Calculated properties

Q: What does HSE06 give for Ni on Al's site in α-Al2O3 (R-3c) (charge -1, spin 1, about C3 symmetry, nucleus: Al with 6 O at 1.82 to 1.98 Å, 3.52 Å from the atom with the most spin, mean of 3 alike) (remark: the isotropic part lacks core polarization)?
A: The principal ²⁷Al hyperfine coupling of smallest magnitude is 0.62 MHz, the aluminum-27 A-tensor principal value ranked second by magnitude is 0.92 MHz and the aluminum-27 A-tensor principal value with the largest magnitude is 2.22 MHz.